{"compound": "YAu2P2", "space_group": "I4/mmm", "method": "LAK", "calculated E_gap [eV]": 0.00}
{"compound": "Tl3ClBr2", "space_group": "P-6m2", "method": "HSE06@PBE", "calculated E_gap [eV]": 2.38}
{"compound": "HfZr2N3", "space_group": "P21/m", "method": "r²SCAN", "calculated E_gap [eV]": 0.00}
{"compound": "indium gallium aluminum antimonide InGaAl2Sb4", "space_group": "P3m1", "method": "HSE", "calculated E_gap [eV]": 0.51}
{"compound": "indium gallium sulfide In3GaS6", "space_group": "R3", "system": "+3% (0001) biaxial strain, out-of-plane dimension fixed", "method": "r²SCAN", "calculated E_gap [eV]": 0.47}
{"compound": "zirconium sulfide ZrS2", "space_group": "P4_2/nmc", "method": "r²SCAN", "calculated E_gap [eV]": 1.13, "measured": "ZrS2 (P-3m1): band gap = 1.68 eV (n-type)"}
{"compound": "WMoSe6", "space_group": "P4/mmm", "system": "at 4 GPa", "method": "GGA-PBE", "calculated E_gap [eV]": 0.00}
{"compound": "F4GeSn", "space_group": "P4/nmm", "method": "rev-vdW-DF2", "calculated E_gap [eV]": 2.83}
{"compound": "Pb8Se7Te", "space_group": "C2/m", "system": "(100)-plane biaxial strain: +1%", "method": "HSEsol", "calculated E_gap [eV]": 0.64}
{"compound": "C3Pb2Si3Sn2", "space_group": "R3m", "system": "P = 4 GPa", "method": "r²SCAN", "calculated E_gap [eV]": 0.00}
{"compound": "cubic F2Sr", "space_group": "Fm-3m", "method": "GGA-PBEsol", "calculated E_gap [eV]": 6.87}
{"compound": "Ge2SeTe", "space_group": "Pmn2_1", "system": "under +3.38% shear between [001] and [010]", "method": "rev-vdW-DF2", "remark": "doubtful: the cells may differ in a second way, such as a distortion that only some of them made, so their differences needn't come from the stated change", "calculated E_gap [eV]": 0.25}